Computed values

We ran DFT (PBEsol) on WMo2ReS8 (P-6m2) and found that its density of states within about 0.4 eV of the Fermi level is 0.245 states/eV per atom.
When V5B2Si (I4/mcm) is calculated with optB88-vdW, the density of states within about 0.4 eV of the Fermi level is 0.498 states/eV per atom.
We ran LDA (VWN) on ruthenium (Ru) (I4/mmm) and found that its density of states within about 0.4 eV of the Fermi level is 1.990 states/eV per atom.
We ran DFT-LDA on GeScGa3Te7 (P3m1) and found that its density of states within about 0.4 eV of the Fermi level is 0.374 states/eV per atom.
We ran DFT (PBE) on copper(II) selenide (CuSe) (Cmcm) (biaxial ε∥ = +0.8%, (001) plane) and found that its density of states within about 0.4 eV of the Fermi level is 0.376 states/eV per atom.
We ran DFT (PBEsol) on VO2 (I4/mmm) and found that its density of states within about 0.4 eV of the Fermi level is 0.433 states/eV per atom, its spin polarisation near the Fermi level is 59.04 % and its largest spin moment on one atom is 0.994 μB.
When SnSi5C3Ge3 (P3m1) is calculated with revPBE, the density of states within about 0.4 eV of the Fermi level is 0.277 states/eV per atom.
We ran r2SCAN meta-GGA on RuCo3NiSi10 (Cm) (-2% strain applied along the [010] axis) and found that its density of states within about 0.4 eV of the Fermi level is 0.322 states/eV per atom, its energy relative to the unstrained cell is 2.546 meV/atom and its uniaxial stress, positive in tension is -3.179 GPa.
When TaNb2W3C5 (Cm) is calculated with DFT (PBEsol), the density of states within about 0.4 eV of the Fermi level is 0.387 states/eV per atom.
We ran DFT (PBEsol) on Co3Pt4Sn4 (P3m1) and found that its density of states within about 0.4 eV of the Fermi level is 0.812 states/eV per atom, its spin polarisation near the Fermi level is -8.92 % and its largest spin moment on one atom is 0.546 μB.
We ran DFT (PBEsol) on MgIr6Ga6 (P6/mmm) (P = 8 GPa) and found that its density of states within about 0.4 eV of the Fermi level is 0.603 states/eV per atom.
We ran DFT (PBEsol) on Li4NbCu3O8 (C2/m) and found that its density of states within about 0.4 eV of the Fermi level is 0.300 states/eV per atom, its spin polarisation near the Fermi level is -0.01 % and its largest spin moment on one atom is 0.740 μB.
When Ta2Nb3TiC6 (Pm) (-3.6% uniaxial strain along [010]) is calculated with DFT-LDA, the density of states within about 0.4 eV of the Fermi level is 0.340 states/eV per atom.
When NiAuAg6In4 (Cm) (biaxial ε∥ = +1%, (010) plane) is calculated with DFT-LDA, the density of states within about 0.4 eV of the Fermi level is 0.365 states/eV per atom.
We ran DFT (PBE) on Be2LiZnAl2 (Pm) and found that its density of states within about 0.4 eV of the Fermi level is 0.216 states/eV per atom.
When trimolybdenum phosphide (Mo3P) (I-42m) (+1.6% strain applied along the [100] axis) is calculated with SCAN, the density of states within about 0.4 eV of the Fermi level is 0.648 states/eV per atom.
We ran r2SCAN meta-GGA on BaCuRuAs2 (I-4m2) and found that its density of states within about 0.4 eV of the Fermi level is 0.706 states/eV per atom.
We ran PBE+D3(BJ) on SbB5N6 (R32) (keeping the AlB5N6 lattice) (remark: doubtful) and found that its density of states within about 0.4 eV of the Fermi level is 0.377 states/eV per atom.
We ran DFT-LDA on TiW2MoS8 (P3m1) (+3% strain applied along the [11-20] axis) and found that its density of states within about 0.4 eV of the Fermi level is 0.142 states/eV per atom.
We ran DFT-LDA on ZrTiN2 (Cmmm) (+1% biaxial strain in the (010) plane) and found that its density of states within about 0.4 eV of the Fermi level is 0.399 states/eV per atom.
When TaCrN2 (P-6) is calculated with LAK, the density of states within about 0.4 eV of the Fermi level is 0.364 states/eV per atom, the spin polarisation near the Fermi level is 41.18 % and the largest spin moment on one atom is 1.961 μB.
We ran LAK on Ti4FeS8 (C2/m) and found that its density of states within about 0.4 eV of the Fermi level is 0.470 states/eV per atom.
We ran DFT-LDA on Ag6Cu6Sn3Sb (Pmm2) (-3% biaxial strain in the (001) plane) (remark: doubtful) and found that its density of states within about 0.4 eV of the Fermi level is 0.249 states/eV per atom.
When Sr2MoO4 (I4/mmm) (on the lattice of Sr2MnO4) is calculated with r2SCAN meta-GGA, the density of states within about 0.4 eV of the Fermi level is 0.277 states/eV per atom.
When RbZrFeAs2 (I-4m2) (AFM, alternating (101) planes) is calculated with DFT (PBE), the density of states within about 0.4 eV of the Fermi level is 0.564 states/eV per atom and the largest spin moment on one atom is 2.817 μB.
We ran revTPSS on Co2Pt3Si10 (I4/mmm) and found that its density of states within about 0.4 eV of the Fermi level is 0.187 states/eV per atom.
When HfNbN2 (Ama2) is calculated with DFT (PBE), the density of states within about 0.4 eV of the Fermi level is 0.369 states/eV per atom and the energy relative to the P-6m2 order is -12.22 meV/atom.
When Ti7IrSi8 (Pm) is calculated with r2SCAN meta-GGA, the density of states within about 0.4 eV of the Fermi level is 0.467 states/eV per atom.
When HfNb3O8 (Pmmm) is calculated with r2SCAN meta-GGA, the density of states within about 0.4 eV of the Fermi level is 0.414 states/eV per atom.
When Ta7WCN5 (Amm2) is calculated with DFT (PBE), the density of states within about 0.4 eV of the Fermi level is 0.370 states/eV per atom.
When La3Mo2N3O4 (I-4m2) is calculated with r2SCAN meta-GGA, the density of states within about 0.4 eV of the Fermi level is 0.254 states/eV per atom.
When Pu2C3-type lanthanum sesquicarbide is calculated with LAK, the density of states within about 0.4 eV of the Fermi level is 0.588 states/eV per atom.